Calculated properties

compound, symmetry, theory, frequency of the lowest Γ-point optical mode (negative values denote imaginary frequencies) [cm⁻¹]
Al5P2As3, No. 44, PET-OMat-S (machine-learned potential), 78.78